Computed values

Cs4Bi2AsCl3 [Cm] was studied in MACE-MPA-0 (machine-learned potential), where its highest zone-centre vibration of the computed cell equals 194.7 cm⁻¹. MoO3 [P4/nmm] was studied in r²SCAN, where its highest zone-centre vibration of the computed cell equals 1006 cm⁻¹. Within SevenNet-0 (machine-learned potential), Pt6SiGe2 [P-6] is found to have a highest zone-centre vibration of the computed cell of 363.4 cm⁻¹. Within PET-OMat-S (machine-learned potential), CdFe3O4 [Fmmm] (remark: not the ground state) is found to have a highest zone-centre vibration of the computed cell of 596.2 cm⁻¹ and an energy of mixing from FeO and CdO in the P42/mmc structure of -11.08 meV/atom. Within MACE-MPA-0+D3(BJ) (machine-learned potential), KNa2TaNb2O9 [Pm] is found to have a highest zone-centre vibration of the computed cell of 907.0 cm⁻¹ and an energy of mixing from K3TaNb2O9 and Na3TaNb2O9 in the Amm2 structure of -0.692 meV/atom. Within GGA-PBE, NaLiTaNbO6 [R3] is found to have a highest zone-centre vibration of the computed cell of 890.5 cm⁻¹ and an energy of mixing from NaLiNb2O6 and NaLiTa2O6 in the R3 structure of 2.149 meV/atom. CaInAs [R3m] was studied in PET-OMAD-S (machine-learned potential), where its highest zone-centre vibration of the computed cell equals 217.7 cm⁻¹. Within MACE-MPA-0 (machine-learned potential), Fe7Co5NiPt [Amm2] is found to have a highest zone-centre vibration of the computed cell of 293.9 cm⁻¹. Within rigid-ion Morse (force field), Zn4SnGe3O12 [Cm] is found to have a highest zone-centre vibration of the computed cell of 1038 cm⁻¹. Mg2Zn2SnSiO8 [Imm2] was studied in r²SCAN+D3(BJ)-ATM, where its highest zone-centre vibration of the computed cell equals 798.2 cm⁻¹ and its energy of mixing from Mg4SnSiO8 and Zn4SnSiO8 in the F-43m structure equals -3.081 meV/atom. HfZrTi2O8 [C222] was studied in GGA-PBE, where its highest zone-centre vibration of the computed cell equals 820.9 cm⁻¹. Zn5CdS6 [P31m] was studied in GGA-PBE, where its highest zone-centre vibration of the computed cell equals 318.8 cm⁻¹ and its energy of mixing from CdS and ZnS in the P63mc structure equals 6.332 meV/atom. Within GGA-PBEsol, ZrSnO4 [Pmma] is found to have a highest zone-centre vibration of the computed cell of 932.5 cm⁻¹. Within r²SCAN, NaLiNb2O6 [C2/c] is found to have a highest zone-centre vibration of the computed cell of 814.8 cm⁻¹. LiAgS [P4_2/mmc] was studied in r²SCAN, where its highest zone-centre vibration of the computed cell equals 368.3 cm⁻¹. Within rigid-ion Morse (force field), Zr2SiGeO8 [I-4] is found to have a highest zone-centre vibration of the computed cell of 910.2 cm⁻¹ and an energy of mixing from ZrGeO4 and ZrSiO4 in the I41/a structure of 4.209 meV/atom. Within GGA-PBEsol, CsMgBr3 [P6_3/mmc] is found to have a highest zone-centre vibration of the computed cell of 328.6 cm⁻¹. Within PET-OMAD-S (machine-learned potential), SnSi3 [P3m1] is found to have a highest zone-centre vibration of the computed cell of 443.1 cm⁻¹ and an energy of mixing from Si and Sn in the P63/mmc structure of 126.4 meV/atom. Cs3TeH [Pm-3m] was studied in PET-OMat-S (machine-learned potential), where its highest zone-centre vibration of the computed cell equals 652.5 cm⁻¹. Within MACE-MPA-0 (machine-learned potential), Pb4Hf2ZrNbO12 [I4/mmm] is found to have a highest zone-centre vibration of the computed cell of 758.4 cm⁻¹. Li2CoAlO4 [C2/m] was studied in GGA-PBEsol, where its highest zone-centre vibration of the computed cell equals 637.3 cm⁻¹. AgAuPb8 [C222] was studied in EAM (force field), where its highest zone-centre vibration of the computed cell equals 114.8 cm⁻¹. Within r²SCAN, NaLi3Cl4 [Pm-3m] is found to have a highest zone-centre vibration of the computed cell of 296.3 cm⁻¹. Cs4NaAgTa2S8 [F222] was studied in MACE-MPA-0 (machine-learned potential), where its highest zone-centre vibration of the computed cell equals 423.5 cm⁻¹ and its energy of mixing from Cs2AgTaS4 and Cs2NaTaS4 in the Fddd structure equals 10.17 meV/atom. GaBAl6N8 [Pm] was studied in PET-OMAD-S (machine-learned potential), where its highest zone-centre vibration of the computed cell equals 942.9 cm⁻¹. Within PBEsol+D3, zinc-blende AlP [F-43m] is found to have a highest zone-centre vibration of the computed cell of 441.4 cm⁻¹. Within MACE-MPA-0 (machine-learned potential), Tl2InGaSe4 [I-42m] is found to have a highest zone-centre vibration of the computed cell of 229.3 cm⁻¹ and an energy of mixing from TlInSe2 and TlGaSe2 in the I4/mcm structure of -0.437 meV/atom. Within MACE-MPA-0 (machine-learned potential), SiGe3O8 [P3] is found to have a highest zone-centre vibration of the computed cell of 1092 cm⁻¹. Within GGA-PBEsol, Cs3Sr2PbCl9 [P-3m1] is found to have a highest zone-centre vibration of the computed cell of 271.3 cm⁻¹. ThOS [P4/nmm] was studied in r²SCAN, where its highest zone-centre vibration of the computed cell equals 515.6 cm⁻¹. Within MACE-MPA-0 (machine-learned potential), Ga2LuScO6 [Cm] is found to have a highest zone-centre vibration of the computed cell of 703.4 cm⁻¹ and an energy of mixing from GaLuO3 and GaScO3 in the Cm structure of -16.43 meV/atom. Within GGA-PBEsol, TiGe2O6 [C222] is found to have a highest zone-centre vibration of the computed cell of 995.3 cm⁻¹.